Task: estimate the r2SCAN result for an O atom (bonded to 3 In and 1 Zn; 2.64 Å from the defect) at interstitial H (charge -1; as H on metal; nearest metals In at 1.8 Å, Zn at 2.1 Å, In at 2.8 Å, Ga at 3.1 Å and Zn at 3.3 Å) in a-InGaZnO₄ model prepared by cooling at 270 K/ps (remark: such values missed their lab check; a learned potential made the glass; usually not the lowest form at this charge; includes a lasting rearrangement of the glass).
Answer: oxygen-17 quadrupolar coupling C_Q -3.43 MHz and quadrupolar asymmetry 0.58